DFT results

1. BaSe2S in P-421m: DFT-PBEsol stiffness matrix element C13 22.95 GPa, stiffness matrix element C33 56.63 GPa, stiffness matrix element C44 25.53 GPa, VRH Poisson's ratio 0.257, isotropic aggregate V$_{P}$ 3.519 km s⁻¹, shear sound speed (polycrystalline) 2.013 km s⁻¹
2. tetragonal Al$_{4}$AuCu in I422: DFT-PBEsol theoretical bandgap energy 0.0 eV
3. rhombohedral Zn$_{3}$GaAlSe$_{6}$ in R3m: DFT (r2SCAN) volume 23 A^3/atom
4. spinel CdIn$_{2}$O$_{4}$ in Fd$\bar{3}$m, +1% uniaxial deformation along [001]: vdW-DF-cx (remark: without LO-TO splitting) highest phonon wavenumber at q = 0 (without LO–TO splitting) 583 cm^-1
5. orthorhombic Ga$_{2}$Al$_{2}$PN$_{3}$ in Pmm2: hybrid DFT (HSE06) theoretical bandgap energy 0.6 eV
6. hexagonal AgIn$_{2}$ in P6$_{3}$/mmc: DFT-PBEsol c-axis resistivity–mean free path product 14.44 10⁻¹⁶ Ω m²
7. tetragonal Hf$_{4}$RhZn in P4/mmm, +2% (001) biaxial strain: DFT (r2SCAN) (remark: without LO-TO splitting) highest phonon wavenumber at q = 0 (without LO–TO splitting) 175 cm^-1
8. cubic LiMoOsAl in F$\bar{4}$3m: DFT (LDA) volume 13 A^3/atom
9. D022 VAl3 in I4/mmm, +4.5% shear strain between [100] and [001]: PBEsol+DMFT largest long-lived d-shell local moment in the paramagnetic state 0.169 μB, instantaneous d-shell moment (maximum over sites) 1.848 μB, quasiparticle mass renormalisation 1.249
10. monoclinic LuInNb$_{2}$O$_{8}$ in Cm: DFT-PBEsol static ε$_{r}$ 25
11. cubic ZnPd$_{2}$Cu in Fm$\bar{3}$m: hybrid DFT (HSE06) volume 14 A^3/atom
12. orthorhombic InGa$_{2}$Sb$_{3}$ in C222: MN12-SX (remark: doubtful: the gap is so narrow that the bands may be crossed or inverted) theoretical bandgap energy 0.1 eV
13. rhombohedral Ag$_{2}$HfCl$_{6}$ in R$\bar{3}$: DFT (LDA) hole effective mass (harmonic mean over directions) 2.096 m_e
14. orthorhombic Hf$_{4}$LiCu in Cmmm: DFT-PBEsol θ$_{D}$^el 270.9 K
15. rhombohedral NiSnO$_{3}$ in R$\bar{3}$, uniaxially strained by -2.25% along [11$\bar{2}$0], zero transverse strain: PET-OMat-S (machine-learned potential) lowest optical phonon frequency at Γ (imaginary shown as negative) 140.4 cm^-1
16. Mo4Si2CN in P-3m1: DFT (LDA) density of states within about 0.2 eV of the Fermi energy 0.758 states/eV per atom
17. LaAgMo2O8 in I-4: DFT (r2SCAN) volume 14 A^3/atom
18. orthorhombic Mn$_{3}$HgS$_{3}$Te in Pmm2: HLE17 (remark: not the ground state) highest spin magnetic moment among all atomic sites 4.562 μB
19. orthorhombic V$_{5}$Au in Cmmm: hybrid DFT (HSE06) ΔH$_{f}$ -0.1 eV/atom
20. Cd4MgSe4Te in Imm2: DFT (r2SCAN) lowest optical phonon frequency at Γ (imaginary shown as negative) 32.68 cm^-1
21. YNaSSe in Cmm2, on the lattice of YAgSSe: DFT-PBEsol lowest optical phonon frequency at Γ (imaginary shown as negative) -71.58 cm^-1
22. tetragonal BaPdGe$_{3}$ in I4mm, uniaxially strained by -3% along [110], zero transverse strain: HISS theoretical bandgap energy 0.0 eV
23. rhombohedral Ga$_{4}$AlN$_{5}$ in R3m: DFT (r2SCAN) volume 11 A^3/atom
24. tetragonal Ag$_{2}$InBSe$_{4}$ in I$\bar{4}$: DFT-PBEsol stiffness matrix element C13 57.37 GPa, stiffness matrix element C33 79.07 GPa, stiffness matrix element C44 15.62 GPa, VRH Poisson's ratio 0.387, isotropic aggregate V$_{P}$ 3.820 km s⁻¹, shear sound speed (polycrystalline) 1.640 km s⁻¹